r²SCAN run on niobium disilicide (NbSi2) [#180], Co solute, chemical-potential range limited by precipitation of the pure elements or by vacancies forming spontaneously, without other compounds as competing phases (remark: not checked against measurements) finished: equilibrium interstitial diffusion activation energy Q in the Nb-rich limit, measured from its lowest-energy site = 2.97 eV, equilibrium interstitial diffusion activation energy Q in the Si-rich limit, measured from its lowest-energy site = 2.69 eV
PBEsol on r²SCAN geometries run on titanium disilicide (TiSi2) [#70], Sb solute, chemical-potential range limited by precipitation of the pure elements or by vacancies forming spontaneously, without other compounds as competing phases (remark: not checked against measurements) finished: equilibrium interstitial diffusion activation energy Q in the Ti-rich limit, measured from its lowest-energy site = 5.32 eV, equilibrium interstitial diffusion activation energy Q in the Si-rich limit, measured from its lowest-energy site = 4.31 eV